First-principles data

We ran LAK on r²SCAN geometries on an O atom (of a hydroxyl; neighbours Ga at 1.89 Å (which has 4 O), Zn at 2.04 Å (5 O); H at 1.005 Å; 1.0 Å from the defect) at interstitial H (charge +1; as a hydroxyl; nearest metals Zn at 2.3 Å, Ga at 2.4 Å, Zn at 2.9 Å, Zn at 3.0 Å and In at 3.0 Å) in amorphous mixed oxide of indium, gallium and zinc in the atomic proportions 2:1:1 (remark: such values missed their lab check; a learned potential made the glass; the structure isn't a minimum in HSE06; the sign means little, as η is near 1) and found that its C_Q (e²qQ/h) of ¹⁷O is -4.40 MHz and its η_Q is 0.80. We ran rev-vdW-DF2 on an adlayer of cymene on Ru(10-15) (1.69 nm² cell, cymene: p-cymene) and found that its work function at a coverage of 2.4 per nm² is 3.29 eV and its mean Bader charge per adsorbate at 2.4 per nm² is -0.49 e. When the reaction AsH3(g) → AsH2* + H* (dissociative adsorption; AsH2 goes to the Ga atom and H to the Ge atom) at the two atoms of one dimer (bare Ge and bare Ga) on clean Ge(001)-2×1 (2.56 nm² cell) is calculated with r²SCAN+rVV10, the As–Ga distance for the bond formed in the reaction, in the product is 2.43 Å and the H–Ge distance for the bond formed in the reaction, in the product is 1.54 Å. When the aqueous cleavage of the Si-O bond of Si(OCH2CH3)3-OCH2CH3 by acid hydrolysis with H3O⁺ (3 further explicit waters, etchant at 1 mol/L, associative path) is calculated with LC-ωPBE-D3(BJ)/SMD//B3LYP-D4 (remark: this method missed its lab check; probably too high, as the hydronium must stay beside the bond), the ΔG(separated reactants → reactant complex) at 25 °C is 19.4 kJ mol⁻¹, the ΔG_TS1 referenced to the separate reactants (Si–O bond making and H transfer, T = 25 °C) is 86.4 kJ mol⁻¹, the G_rel of the intermediate (adduct, 25 °C, separated reactants as reference) is 64.1 kJ mol⁻¹, the Gibbs free energy of TS2 (Si–O bond cleavage with H transfer) relative to the separated reactants at 25 °C is 78.7 kJ mol⁻¹ and the free energy of the product complex with respect to the isolated reactants at 25 °C is 23.5 kJ mol⁻¹. When (2,4-dimethylpentadienyl)(ethylcyclopentadienyl)ruthenium adsorbed on a full inhibitor layer of butylphosphonic acid (bound by BuPO3H2 + OH* → PC4H10O3* + H2O; 3.4 per nm²), less one molecule per cell, on amorphous SiO2 with 4.1 OH per nm² (1.45 nm² cell) is calculated with ωB97M-V//r²SCAN+rVV10 (remark: not checked against measurements; one patch of a glass that a learned potential made; the slab has a lower form), the adsorption energy for molecular (undissociated) adsorption, negative if favourable is -1.07 eV. We ran one-shot HSE06 on r²SCAN+rVV10 orbitals and geometries on an unsupported 8-cation-layer ZrO2 (100) slab cleaved from the tetragonal P42/nmc phase (indexing cell 3.6 Å × 3.6 Å × 5.2 Å, HF uptake of 1 per 37 Å² per side) (remark: not checked against measurements) and found that its surface energy σ (mean of both faces, relative to the crystal and free HF at 0 K) is 0.39 J/m2, its E_form from bulk monoclinic P21/c and free molecular HF at 0 K is 210.6 meV per cation and its relative energy of the parent bulk polymorph, referenced to bulk monoclinic P21/c is 96.6 meV per cation. When the Si_Hf defect in HfZrO4 [Pc] (polar orthorhombic phase, Hf and Zr in alternate (001) planes, charge -1, spin 1/2, about C1 symmetry, nucleus: O with 2 Zr at 2.08 to 2.13 Å and 1 Hf at 2.15 Å, 2.64 Å from the atom with the most spin) is calculated with PBEsol on HSE06 geometries, the ¹⁷O A_iso is -41.3 MHz, the b(¹⁷O) in A∥ = a + 2b is -3.85 MHz, the ¹⁷O quadrupole coupling constant is -0.85 MHz and the Voronoi atomic spin population ρ is 0.047 electrons. We ran transition-state theory on optB88-vdW//r²SCAN+rVV10 on the reaction [C6H5N]H* + Hf(NMe2)4 → [C6H5N]Hf(NMe2)3* + HNMe2 (Hf(NMe2)4 = tetrakis(dimethylamido)hafnium) at a full inhibitor layer of aniline (bound by aniline + OH* → C6H6N* + H2O; 4.5 per nm²) on amorphous Al2O3 with 7.2 OH/nm² (10 Pa gas pressure, 1.11 nm² cell) (remark: not checked against measurements; from a constrained structure, not a true saddle; one patch of a glass that a learned potential made; the slab has a lower form; with estimated vibrations) and found that its Arrhenius activation energy of the reaction from the adsorbed state at 250 °C is 5.22 eV, its log k (base 10, k in s⁻¹) for the surface reaction from the adsorbed state at 250 °C is -40.4 and its log10 of the fraction of impinging molecules that react at 250 °C is -51.5. We ran scalar-relativistic r²SCAN on the Mn–Ag pair (neutral atoms, isolated) (energetically lowest electronic state obtained) and found that its highest occupied orbital eigenvalue ε_H at 1.2 Å is -3.61 eV, its highest occupied orbital eigenvalue ε_H at 1.3 Å is -4.03 eV, its highest occupied orbital eigenvalue ε_H at 1.4 Å is -3.88 eV, its highest occupied orbital eigenvalue ε_H at 1.5 Å is -3.63 eV, its highest occupied orbital eigenvalue ε_H at 1.6 Å is -3.80 eV and its highest occupied orbital eigenvalue ε_H at 1.8 Å is -3.95 eV. When an O atom (bonded to 2 Si at 1.60 to 1.64 Å with an angle of 149°; 3.0 Å from the defect's centre; 4.2 Å into the amorphous SiO2 from the interface) at interstitial H (charge -1; 4.5 Å into the amorphous SiO2 from the interface) in a stack of structural model 3 of SiO2 on (001)-oriented Si is calculated with r²SCAN ΔSCF on HSE06 geometries (remark: atoms' shifts narrowly missed their lab check; one small model of the interface), the O 1s binding energy shift relative to the average inside the defect-free amorphous SiO2 is -1.11 eV. When a surface Al atom (bonded to 6 Ru and 3 Al, and to Cl of the adsorbate; level with the adsorbate-free surface's top heavy atom; one of 2 alike) beside reacted Cl2 (split into 2 × Cl (on Al and Ru)) on bare RuAl(110) (coverage 1.00 per nm²) is calculated with RPBE ΔSCF on r²SCAN+rVV10 geometries (remark: its lab check passed, but had no case like this; other products may be lower), the binding energy offset of the aluminum 2p3/2 photoemission peak from the substrate's own peak is 0.67 eV. When cobalt at the coincidence-lattice interface between Ru(0001) and the O-terminated (0001) face of α-quartz SiO2 (one solute atom per 0.82 nm², with SiO2 strained -0.9% and -0.9% to fit a 13:4 surface-cell match at 13.9° rotation) is calculated with RPBE (remark: the same calculation in r2SCAN missed its lab check; an idealized interface, with no sites tried inside the SiO2; the fracture surfaces are metastable; the bare oxygen-rich face may have a lower form), the Rice-Wang embrittlement energy per solute atom, signed negative for embrittlers and positive for cohesion enhancers, solute ending up on the Ru fracture surface is 0.17 eV. We ran PBE0-D3(BJ) on gaseous [GeMe2]2 and found that its molecular dipole moment is 0.00 D, its ε_HOMO is -5.22 eV, its computed ΔE_HOMO-LUMO is 3.60 eV, its zero-point vibrational energy is 383.8 kJ mol⁻¹, its absolute entropy at 298 K (standard state) is 449 J/(mol K) and its harmonic wavenumber of the strongest infrared band is 846 cm⁻¹. We ran r²SCAN+rVV10 with PBEsol's Born charges and ε∞ on rutile TiO2 with 1 Sr for Ti and 2 interstitial H in 8 formula units (lowest arrangement found, stress-free, space group Cm, the ideal rutile cell's axes a ≤ b, single domain at 0 K and fixed strain) (remark: this method missed its lab check; the rutile cell is partly reconstructed; functionals disagree on how polar it is; undoped rutile TiO2 comes out much too soft) and found that its orientationally averaged static dielectric constant is 41.5, its static relative permittivity along the a axis is 42.8, its zero-frequency dielectric constant for E ∥ b is 46.1 and its static k value in the c direction is 35.5. When Al5Mo [R-3c] is calculated with r²SCAN+SOC + Boltzmann transport (remark: the same calculation in r2SCAN missed its lab check), the phonon-limited electrical resistivity along a at 673 K is 47.6 μΩ cm, the electron-phonon resistivity at 673 K along [001] is 47.3 μΩ cm and the ρ_ph,avg at 673 K (average over directions) is 47.5 μΩ cm. We ran HSE06-D3(BJ)//r²SCAN+rVV10 on HfI4 adsorbed on a full inhibitor layer of acetylacetone (enol) (bound by Hacac + NH2* → C5H7O2* + NH3; 3.4 per nm²) on amorphous Si3N4 with 4.3 NH2 and 4.3 NH per nm² (1.16 nm² cell) (remark: not checked against measurements; one patch of a glass that a learned potential made; the slab has a lower form) and found that its adsorption energy for molecular (undissociated) adsorption, negative if favourable is -1.71 eV. We ran transition-state theory on r²SCAN+rVV10 on the reaction AsH2C(CH3)3(g) → AsHC(CH3)3* + H* (dissociative adsorption) at neighbouring atoms of two dimers in one row (bare Ge and bare Ge) on clean Ge(001)-2×1 (2.56 nm² cell) (remark: this method missed its lab check on barriers) and found that its log10(k/s⁻¹) from the adsorbed state at 300 °C is 8.3, its log10(k/s⁻¹) from the adsorbed state at 400 °C is 9.0 and its log10(k/s⁻¹) from the adsorbed state at 500 °C is 9.5. We ran scalar-relativistic LDA on the Li–In pair (neutral atoms, isolated) (head-on approach along the lowest potential curve found, at the stated c.m. energy) (remark: not checked against measurements) and found that its minimum approach distance at an energy of 1000 eV is 0.3297 Å and its minimum approach distance at an energy of 3000 eV is 0.1974 Å. We ran scalar-relativistic r²SCAN on the Y–Ir pair (neutral atoms, isolated) (unrestricted formalism, lowest electronic state obtained) (remark: spin-contaminated, so the true ground state's may differ) and found that its difference between the numbers of majority- and minority-spin electrons at 0.35 Å is 2 and its difference between the numbers of majority- and minority-spin electrons at 0.8 Å is 0.00. We ran r²SCAN+rVV10 on the reaction Si-O + H2O → Si-OH + H-O of one molecule with one Si-O bond in amorphous phase of ZrSiO4 (lowest located in a site search for this bond type) (remark: barely checked against measurements; a learned potential made the glass; probably about 0.2 eV too low, to judge by coupled cluster on molecules; the search is unsure in glasses with a metal) and found that its reaction barrier measured from the free molecule and the empty glass is -0.07 eV. We ran HSE06 on the B_O defect in ferroelectric orthorhombic HfO2 (substitutional site 4a, first coordination shell 3 × Hf and 1 × O, average site-to-neighbour distance 2.21 Å) and found that its highest stable defect charge state is 5 e and its q_min (lowest stable charge state) is -3 e. We ran rev-vdW-DF2 on Cl_O defect in a free-standing BiOCl monolayer (remark: the same atoms are lower as another defect; not checked against measurements) and found that its formation energy when neutral (from Cl2 gas and O2 gas) is 3.76 eV. We ran optB88-vdW//rev-vdW-DF2 on the reaction 6 RhSi(s) + Si2H6(g) → 2 Rh3Si4(s) + 3 H2(g) (remark: not checked against measurements) and found that its electronic energy change of the reaction, ΔE is -0.43 eV, its ΔG_rxn (200 °C, each gas at 1 bar) is -1.41 eV, its ΔG_rxn (300 °C, each gas at 1 bar) is -1.59 eV and its ΔG_rxn (400 °C, each gas at 1 bar) is -1.78 eV. When B on Ga's site next to F on N's site in wurtzite GaN [P63mc] (charge +2, Cs symmetry) is calculated with r2SCAN, the average B–N bond length over 3 bonds to the defect B is 1.527 Å, the average F–Ga bond length over 3 bonds to the defect F is 2.094 Å and the net integrated spin magnetization is 0 Bohr magnetons. When GaAs (F-43m) with S replacing 3.12% of the As atoms (6.9×10²⁰ cm⁻³) (periodic dopants in the neutral charge state, lattice vectors of the r2SCAN-relaxed undoped host, spin-orbit effects omitted) is calculated with TASK on r²SCAN geometries (remark: not checked against measurements), the E_V(doped) − E_V(undoped) with the host cores aligned is -0.083 eV, the retained spectral weight at the valence band maximum (VBM) is 98 %, the S contribution to the valence band maximum is 1.3 %, the ΔE_C on doping (host-core aligned) is -0.179 eV, the fraction of spectral weight preserved at the conduction band edge is 82 % and the S character at the bottom of the conduction band is 3.5 %. We ran r2SCAN on an In atom (bonded to 6 O; 2.97 Å from the defect) at interstitial H (charge -1; as a hydroxyl; nearest metals Zn at 2.5 Å, Ga at 2.6 Å, Ga at 2.6 Å, Zn at 2.7 Å and In at 3.0 Å) in amorphous InGaZnO4 (remark: such values missed their lab check, which had only other elements; a learned potential made the glass; it may ionize in a larger cell; metals trap two of the electrons, and in HSE06 such forms are almost never as stable as charge +1; includes a lasting rearrangement of the glass) and found that its ¹¹⁵In nuclear quadrupole coupling constant (C_Q) is 186 MHz and its η_Q is 0.42. When a free-standing 0.63 nm thick (110) film of RhAl [Pm-3m] (thickness of 3 atomic planes) is calculated with RPBE on rescaled r²SCAN geometries (remark: not checked against measurements), the excess energy with respect to bulk at 0 K is 0.451 eV/atom and the surface excess energy based on nominal area at 0 K is 1.68 J/m2. We ran r²SCAN+rVV10//rev-vdW-DF2 on the reaction Rh(EtCp)(cod)* + O* → Rh(cod)* + cyclo[C(CH2CH3)(O)CHCHCHCH]* on Rh(111) (cod: 1,5-cyclooctadiene) (remark: this method puts whole depositions too far uphill; the slab's lower magnetic state isn't used) and found that its ΔE of reaction with adsorbates at infinite separation is -1.15 eV. When In on Mo's site in Mo [Im-3m] is calculated with RPBE (remark: the same calculation in PBEsol missed its lab check), the principal value of the isotropic elastic dipole tensor, P (positive = expansive) is 6.8 eV. We ran r²SCAN+rVV10 on rescaled r²SCAN geometries on O trapped at a vacancy of Al in Ti2AlC [P63/mmc] (O next to 3 Ti, including the vacancy's formation, O taken from O2 gas, removed Al referred to the pure element) (remark: not checked against measurements) and found that its heat of solution without zero-point correction is -1.55 eV and its energy of dissolution (r2SCAN ZPVE included) is -1.52 eV. When the 3C polytype of SiC (F-43m) in which phosphorus substitutes for 1.56% of the silicon atoms (7.6×10²⁰ dopants per cm³) (periodic dopants in the neutral charge state, lattice vectors of the r2SCAN-relaxed undoped host, spin-orbit effects omitted) is calculated with LAK on r²SCAN geometries (remark: not checked against measurements), the Fermi energy referenced to the CBM (RBA, dopant-free host, same electron density) is 0.410 eV and the density of states at E_F with the host bands unperturbed and E_F shifted to give the same electron concentration is 3e+21 per eV per cm³. When the appearance of H⁺ from gaseous TeHCl under electron impact (co-products: TeCl + 2 e⁻) is calculated with CCSD(T)//ωB97X-D3(BJ) (remark: not checked against measurements), the reaction threshold energy from thermochemistry at 0 K is 16.18 eV.